Computed values

compound & case & method & remark & result \\
\hline
(2×1)-reconstructed Si(001) slab with the remaining surface sites capped by Cl atoms & reaction Br* + H* → HBr(g) (recombinative desorption) at the two atoms of one dimer (Si-Br and Si-H), 2.36 nm² cell & transition-state theory on RPBE//r²SCAN+rVV10 & r2SCAN+rVV10 missed its lab check on barriers; the products lie above the transition state; the saddle may be that of another motion & log₁₀(k/s⁻¹) for barrier crossing at 400 °C -3.5; log₁₀(k/s⁻¹) for barrier crossing at 600 °C 0.5; log₁₀(k/s⁻¹) for barrier crossing at 800 °C 3.0; log₁₀(k/s⁻¹) for barrier crossing at 1000 °C 4.8 \\
a-SiO$_{2}$ with 4.1 OH/nm² & reaction O-H* + Si2Cl6 → O-Si(SiCl3)Cl2* + HCl (first ligand exchange; SiCl3 = trichlorosilyl), 1.45 nm² cell & transition-state theory on rev-vdW-DF2//r²SCAN+rVV10 & r2SCAN+rVV10 missed its lab check on barriers; one patch of a glass that a learned potential made & log10 k$_{ads}$→TS (k in s⁻¹) at 300 °C 4.2; log10 k$_{ads}$→TS (k in s⁻¹) at 400 °C 5.3 \\
H-precovered Si$_{0.5}$Ge$_{0.5}$(001)-(2×1), reaction site excepted, under −2.0% epitaxial strain to match Si & reaction Cl* + H* → HCl(g) (recombinative desorption) at neighbouring atoms of two dimers in one row (Si-Cl and Si-H), 2.36 nm² cell & transition-state theory on HSE06-D3(BJ)//r²SCAN+rVV10 with a ωB97M-V cluster correction & r2SCAN+rVV10 missed its lab check on barriers; a lower path may exist; one random arrangement of the alloy; the products lie above the transition state; the saddle may be that of another motion & log10 of the rate constant in s⁻¹ at 400 °C -11.1; log10 of the rate constant in s⁻¹ at 600 °C -5.4; log10 of the rate constant in s⁻¹ at 800 °C -1.9; log10 of the rate constant in s⁻¹ at 1000 °C 0.6 \\
amorphous HfO2 with 6.7 OH per nm² & reaction O-H* + O-Hf(NEtMe)3* → (O)2Hf(NEtMe)2* + HNEtMe (later ligand exchange; following O-H* + Hf(NEtMe)4 → O-Hf(NEtMe)3* + HNEtMe; the grafted Hf is bonded to two O and one OH of the surface), 1.19 nm² cell & transition-state theory on rev-vdW-DF2//r²SCAN+rVV10 & r2SCAN+rVV10 missed its lab check on barriers; one patch of a glass that a learned potential made; the products lie above the transition state & base-10 logarithm of the rate constant (s⁻¹) at 100 °C, with the start of the path as the reference state 10.8; base-10 logarithm of the rate constant (s⁻¹) at 200 °C, with the start of the path as the reference state 11.1; base-10 logarithm of the rate constant (s⁻¹) at 300 °C, with the start of the path as the reference state 11.3; base-10 logarithm of the rate constant (s⁻¹) at 400 °C, with the start of the path as the reference state 11.4 \\